DFT results

Q: What does r²SCAN+rVV10 give for a top Cu atom (originally bonded to 4 Cl) carrying 2 OH (the surface has 2 Cl fewer) on CuCl2(001) (1.67 nm² cell) (remark: a lower magnetic state may exist)?
A: The Bader net atomic charge (NAC) of Cu is 1.12 e, the summed ligand Bader charge is -1.13 e, the distance the Cu atom is displaced outwards is -0.06 Å, the shortest bond length between the Cu atom and the surface is 2.30 Å and the number of surface atoms still bonded to the Cu atom is 2.

Q: What does r²SCAN+rVV10 give for a top Cu atom (originally bonded to 3 Cl) carrying 1 HCOO (the surface has 1 Cl fewer) on CuCl(110) (1.60 nm² cell) (remark: the whole slab distorted, so it may not be the real surface)?
A: The Bader net atomic charge (NAC) of Cu is 0.65 e, the summed ligand Bader charge is -0.67 e, the distance the Cu atom is displaced outwards is -0.01 Å, the shortest bond length between the Cu atom and the surface is 2.16 Å and the number of surface atoms still bonded to the Cu atom is 2.